Calculations on strontium scandium niobium oxide (Sr2ScNbO6) in I4/m, No. 87 (-1.5% axial strain in the [100] direction) with LAK yield a theoretical band gap of 3.58 eV. With DFT-PBE, we obtain for HfSiN in Cmmm a density of states within about 0.2 eV of the Fermi level of 0.520 states/eV per atom.